| crystal | symmetry | case | functional | remark | result | measured |
|---|---|---|---|---|---|---|
| Ir5Sn7 | I4mm | Bi substituting for Sn (site 1 of 3), 1 in 21 | HSE12 | - | electronic density of states near the Fermi level (within about 0.4 eV) 0.206 states/eV per atom | - |
| δ-Cr | - | Ru$_{\mathrm{Cr}}$ (12-fold site), 1 in 32 | PBEsol | - | substitution energy 0.00 eV | - |
| Ir2 Si1 Zr1 | - | (001)-oriented slab, about 10 Å thick (on the ordered crystal's own axes) | LDA | - | work function φ 4.83 eV | - |
| B2 O6 Sn1 Ti1 | R$\bar{3}$ | - | r2SCAN+rVV10 | - | calculated widest DOS gap near the Fermi level E$_F$ 2.187 eV; calculated energy gap between occupied and unoccupied states 2.187 eV | - |
| Lu1 P1 Pt1(11$\bar{2}$0) surface | P$\bar{6}$m2 | 10.1 Å film | PBEsol | - | surface energy per unit area 1.63 J m⁻² | - |
| Al1 Ga2 Sb3(10$\bar{1}$0) surface | P6$_3$mc | 3.7 Å film | PBEsol | - | E$_{vac}$ − E$_{CBM}$ 3.78 eV | - |
| MoP2 | Cmc21 | - | LDA | - | electronic density of states near the Fermi level (within about 0.2 eV) 0.171 states/eV per atom | - |
| Ba1 Ga2 Ni3 | P$\bar{1}$ | - | HSEsol | - | electronic density of states near the Fermi level (within about 0.4 eV) 0.440 states/eV per atom | - |
| Hf2GaN | P63/mmc | - | r2SCAN+SOC | - | electronic density of states near the Fermi level (within about 0.2 eV) 0.284 states/eV per atom | - |
| SrCaScAgTe4 | P2/m | - | MN15-L | - | average electron effective mass 0.43 mₑ | - |
| Ag2 K2 S4 Ti1 | C222 | neutral O$_{\mathrm{i}}$, 36-atom cell | HSE06 | - | calculated widest DOS gap near the Fermi level E$_F$ 2.486 eV; calculated energy gap between occupied and unoccupied states 2.486 eV | - |
| thenardite-type Cd$_2$SiO$_4$ | - | - | MACE-MPA-0 (machine-learned potential) | - | average volume per atom 13.1 Å3/atom | - |
| Sc3 Se1 Si1 | P2$_1$/m | - | PBEsol | - | lowest q = 0 optical phonon frequency ν$_{opt}$ (minus sign if imaginary) 78.62 cm^-1 | - |
| WMo3Se6Te2 | Pmm2 | Sb substituting for Te, 1 in 4 | OFR2 | doubtful: the moment doesn't fit the electron count, so bands are partly filled on this k-mesh | calculated widest DOS gap near the Fermi level E$_F$ 0.608 eV; calculated energy gap between occupied and unoccupied states 0.000 eV | - |
| As1 La2 Te1 | Pmmn | - | PET-OMAD-S (machine-learned potential) | - | Hill shear modulus 20.23 GPa; E$_{Hill}$ 54.81 GPa; Hill-averaged Poisson ratio 0.355; polycrystalline P-wave velocity 3.727 km s⁻¹; transverse acoustic velocity v$_T$ in polycrystalline form 1.769 km s⁻¹; Debye temperature from elastic constants 188.9 K | - |
| MgGeO$_3$ ilmenite | - | - | HSE06 | - | unit-cell parameter a 4.936 Å; unit-cell parameter c 13.75 Å; density 4.977 g/cm^3; average distance from each atom to its closest neighbor 1.892 Å; minimum interatomic distance 1.860 Å | a = 4.936, c = 13.76 Å (ilmenite), density = 4.97 g/cm³ (ilmenite) |